## low-density a-InGaZnO4 (ρ = 4.75 g/cm³), O atom (bonded to 1 In, 1 Ga and 1 Zn; 2.63 Å from the defect) at interstitial H (charge -1; as H on metal; nearest metals In at 1.9 Å, In at 2.1 Å, In at 2.8 Å, In at 2.8 Å and Zn at 2.9 Å)
r²SCAN results
remark: not checked against measurements; a learned potential made the glass; the structure isn't a minimum in HSE06; usually not the lowest form at this charge; without the cell's charged background, about 0.2 eV higher per unit of positive charge; with the core hole its sign may differ
initial-state O 1s core-level binding energy shift relative to the O average in the defect-free film: -0.10 eV
ΔE_B(O 1s, initial state) with respect to the same site in the defect-free cell: -0.41 eV

## C interstitial at the asymmetric Σ75 (3 -4 0)/(2 -11 10) grain boundary in bcc Mo (52.2°), site 1 of 140, sorted from most to least stable with an ML potential, 0.67 solute atoms nm⁻²
GGA-PBEsol results
remark: not checked against measurements
segregation energy vs. lowest-energy bulk site in Mo (E_seg < 0: bound): -2.42 eV

## hydrogenated amorphous silicon carbonitride (SiCN:H) with 39% H (modelled as Si36N22C28H54), reaction Si-CH3 + HBr → Si-Br + CH4 of one molecule with one Si-CH3 bond, at one 1.87 Å bond picked for a low transition state, with the attacked Si bonded to 1 N and 3 C, and the leaving C to 3 H and 1 Si at angles of 111°, 111° and 112° to the bond
r2SCAN+rVV10 results
remark: barely checked against measurements; the glass is a bond-switching model; probably about 0.2 eV too low, to judge by coupled cluster on molecules; the highest of 2 saddles; a higher saddle may lie on the way
transition-state energy relative to the gas-phase molecule and pristine glass: 0.42 eV
ΔE‡ relative to the molecule's lowest minimum beside the bond: 0.68 eV

## Nb(CO)* on Si-terminated NbSi2(10-12)
optB88-vdW//rev-vdW-DF2 results
remark: the same calculation in rev-vdW-DF2 missed its lab check; the surface itself rearranges
formation energy ΔE_f with respect to solid niobium and gaseous CH4, H2O and H2: 1.08 eV

## MoCl5 adsorbed on hydroxylated monoclinic HfO2(-111), with 2.3 terminal OH and 2.3 bridging OH per nm², coverage 0.76 per nm², intact
RPBE-D3//r2SCAN+rVV10 results
remark: not checked against measurements; partly dissociated, with a bond stretched by over 18%; a bond of the surface opens
adsorption energy (negative if bound): -2.69 eV

## gas-phase dissociation WO2(OMe) → WO2 + OCH3
B2GP-PLYP-D3(BJ)//ωB97X-D3(BJ) results
remark: not checked against measurements
bond dissociation energy at 0 K: 4.98 eV

## near-interface Si dangling bond with three Si neighbours in ZrO2/SiO2/Si(001), 0.7 Å inside the Si from interface 4, where its bottom (001) surface meets SiO2
HISS results
remark: one site in one model; shallow levels aren't counted
stable charge state q for E_F = E_V (Si): 1 e
thermodynamically stable charge state for E_F at the Si CBM: -1 e

## gaseous RhCp(CNMe), name: (cyclopentadienyl)(methyl isocyanide)rhodium
ωB97X-D3(BJ) results
remark: a ground state's spin is unsure
ZPVE: 3.579 eV

## gas-phase reaction Ir(allyl)(chd) + NH3 → Ir(NH2)(chd) + propene, chd: 1,3-cyclohexadiene
PBE0-D3(BJ) results
magnitude of the imaginary frequency at the transition state: 1100 cm-1
d_TS(N-H), breaking bond: 1.422 angstrom
d_TS(Ir-C), breaking bond: 3.488 angstrom
C···H separation in the TS structure for the nascent bond: 1.297 angstrom
Ir···N separation in the TS structure for the nascent bond: 2.031 angstrom

## am-SiO2 with a surface OH concentration of 4.1 per nm², N atom (in a molecule with no bond to the surface; bonded to H, C and N; donating an H bond to O) of intact adsorbed 1,2,4-triazole, 0.69 nm⁻² coverage
HSE06 ΔSCF on r2SCAN+rVV10 geometries results
remark: its lab check passed, but had no case like this; one small patch, and a learned potential made the glass; the surface is metastable, as it has a lower form
N 1s XPS peak position on a binding-energy scale zeroed at the adsorbate-free surface's vacuum level and calibrated with one measured line: 407.44 eV

## gaseous GaMe2(OSiH3)
PBE0-D3(BJ) results
central-atom-to-ligand Ga-C distance: 1.941 angstrom
central-atom-to-ligand Ga-O distance: 1.798 angstrom
intrinsic atomic orbital charge on the central Ga: 1.06 e
net atomic charge of the central gallium atom by Bader partitioning: 1.49 e

## 4H-SiC (P63mc), interstitial Ni, net spin 2 μB at charge +2 and 1 μB at charge +1, in a metastable form at charge +1
HSE06 + one-dimensional multiphonon theory results
remark: such values missed their lab check badly, and real capture can be far faster
hole-capture cross section of the +1 charge state at 300 K, direct multiphonon process: 5.3e-17 cm²
hole-capture cross section of the +1 charge state at 150 K, direct multiphonon process: 1.1e-17 cm²
hole-capture cross section of the +1 charge state at 450 K, direct multiphonon process: 1e-16 cm²
hole capture coefficient C_p at 300 K by direct multiphonon capture, initial charge state +1: 4.9e-10 cm³/s
activation energy of the hole capture cross section near 300 K for charge state +1: 0.05 eV

## AlN(10-10) fully covered by NH2 on the top Al sites and H on the top N sites, one per site, reaction N-AlMe(OiPr)* + H → N-AlMe* + iPrOH (ligand's removal by a hydrogen atom; following N-H* + AlMe2(OiPr) → N-AlMe(OiPr)* + CH4; the grafted Al is bonded to one N and one NH2 of the surface), 0.93 nm² slab cell
transition-state theory on rev-vdW-DF2//r2SCAN+rVV10 results
remark: not checked against measurements; the products lie above the transition state
log10 of the rate constant in s⁻¹ from the adsorbed state at 300 °C: 8.0
log10 of the rate constant in s⁻¹ from the adsorbed state at 400 °C: 8.7

## otherwise hydrogen-terminated Si(110) surface, band of the Si-H stretch of SiH bonded to three Si (2 modes per cell) at the reacting site before the step SiH2Cl2(g) → SiHCl2* + H* (at two bonded surface atoms (bare Si and bare Si)), lateral cell size 1.3 nm²
GGA-PBEsol results
mean length of the bonds involved in the stretch: 1.510 angstrom

## bare TiN(100) slab, reaction [C5H4N]* + Mo(NtBu)2(NMe2)2 → NMe2* + [C5H4N]Mo(NtBu)2(NMe2)* (Mo(NtBu)2(NMe2)2 = bis(tert-butylimido)bis(dimethylamido)molybdenum) at a full inhibitor layer of pyridine (bound by pyridine → C5H4N* + ½ H2; 4.5 per nm²), lateral cell area 1.78 nm², under 10 Pa of gas
transition-state theory on optB88-vdW//r2SCAN+rVV10 results
remark: not checked against measurements; from a constrained structure, not a true saddle; the final products' energy is unknown; with estimated vibrations
log10 of the site-normalized net reaction rate in s⁻¹ at 150 °C, with competing channels neglected: -59.9
log10 of the site-normalized net reaction rate in s⁻¹ at 250 °C, with competing channels neglected: -49.8
log10 of the site-normalized net reaction rate in s⁻¹ at 350 °C, with competing channels neglected: -43.0

## atomic fluorine adsorbed on ruthenium (0001) with fluorine preadsorbed at 9.8 atoms/nm², simulation cell of 1.02 nm² in the surface plane
rev-vdW-DF2 results
minimum bond length from adsorbed-species fluorine to surface ruthenium: 1.91 angstrom